First-principles data

compound  space group  theory  result
RuPbAg2Br8  P2/m, #10  r2SCAN+rVV10  magnitude of the Ru quadrupole coupling constant 103 MHz; Ru NQR frequency ν_NQR (highest line) 29.1 MHz
In2HgNa2Br6  C2/m, #12  r2SCAN+rVV10  magnitude of the In quadrupole coupling constant 282 MHz; In NQR frequency ν_NQR (highest line) 46.9 MHz
CuMnCaAs2  I-4m2, #119  r²SCAN  magnitude of the Mn quadrupole coupling constant 13.2 MHz; Mn NQR frequency ν_NQR (highest line) 3.97 MHz; electric field gradient (EFG) Vzz at copper nuclei 1.55 ×10²¹ V/m²; EFG asymmetry parameter η at the Cu site 0.00; magnitude of the Cu quadrupole coupling constant 8.24 MHz; Cu NQR frequency ν_NQR (highest line) 4.12 MHz
Ni3Mn2Ge  R-3m, #166  r²SCAN  magnitude of the Ni quadrupole coupling constant 14.2 MHz; Ni NQR frequency ν_NQR (highest line) 7.47 MHz; electric field gradient (EFG) Vzz at germanium nuclei -11.2 ×10²¹ V/m²; EFG asymmetry parameter η at the Ge site 0.00; magnitude of the Ge quadrupole coupling constant 53.0 MHz; Ge NQR frequency ν_NQR (highest line) 8.84 MHz
Zn5Cu2Sr  Immm, #71  r²SCAN  magnitude of the Cu quadrupole coupling constant 3.06 MHz; Cu NQR frequency ν_NQR (highest line) 1.59 MHz
KH2PO2  C2/c  r²SCAN  magnitude of the H quadrupole coupling constant 0.111 MHz; H NQR frequency ν_NQR (highest line) 0.085 MHz; electric field gradient (EFG) Vzz at phosphorus nuclei -1.43 ×10²¹ V/m²; EFG asymmetry parameter η at the P site 0.11; electric field gradient (EFG) Vzz at oxygen nuclei 7.26 ×10²¹ V/m²; EFG asymmetry parameter η at the O site 0.20
BaZnBO3F  P-6, #174  r²SCAN  magnitude of the Zn quadrupole coupling constant 21.1 MHz; Zn NQR frequency ν_NQR (highest line) 6.34 MHz; electric field gradient (EFG) Vzz at boron nuclei 2.60 ×10²¹ V/m²; EFG asymmetry parameter η at the B site 0.00; magnitude of the B quadrupole coupling constant 2.55 MHz; B NQR frequency ν_NQR (highest line) 1.27 MHz
BaSrSn3  Cmcm  r²SCAN  magnitude of the Sr quadrupole coupling constant 9.52 MHz; Sr NQR frequency ν_NQR (highest line) 1.53 MHz
TaZrCr2O8  Cmmm, #65  r2SCAN+U  magnitude of the Zr quadrupole coupling constant 32.3 MHz; Zr NQR frequency ν_NQR (highest line) 9.68 MHz; electric field gradient (EFG) Vzz at tantalum nuclei -7.66 ×10²¹ V/m²; EFG asymmetry parameter η at the Ta site 0.30; magnitude of the Ta quadrupole coupling constant 587 MHz; Ta NQR frequency ν_NQR (highest line) 125 MHz
Mn2ZnGa2  C2/m  r²SCAN  magnitude of the Zn quadrupole coupling constant 24.1 MHz; Zn NQR frequency ν_NQR (highest line) 7.14 MHz; electric field gradient (EFG) Vzz at gallium nuclei -6.25 ×10²¹ V/m²; EFG asymmetry parameter η at the Ga site 0.17; magnitude of the Ga quadrupole coupling constant 25.8 MHz; Ga NQR frequency ν_NQR (highest line) 13.0 MHz
Sc5Mg2RuRh2  P4/mbm  r²SCAN  magnitude of the Ru quadrupole coupling constant 101 MHz; Ru NQR frequency ν_NQR (highest line) 30.4 MHz; electric field gradient (EFG) Vzz at rhodium nuclei -1.31 ×10²¹ V/m²; EFG asymmetry parameter η at the Rh site 0.38
RuGdSr2O6  P21/c, #14  r²SCAN  magnitude of the Gd quadrupole coupling constant 66.6 MHz; Gd NQR frequency ν_NQR (highest line) 34.7 MHz; electric field gradient (EFG) Vzz at ruthenium nuclei 0.75 ×10²¹ V/m²; EFG asymmetry parameter η at the Ru site 0.65; magnitude of the Ru quadrupole coupling constant 8.38 MHz; Ru NQR frequency ν_NQR (highest line) 2.35 MHz